formula, space group, system, theory, distance from Cr to O (the 4 nearest O) [Å], stretching force constant between Cr and O (the 4 nearest O) [eV/Å²]
wurtzite ZnO, P63mc, "Cr on Zn's site, charge +2, 2 unpaired electrons", r²SCAN, 1.80, 15.0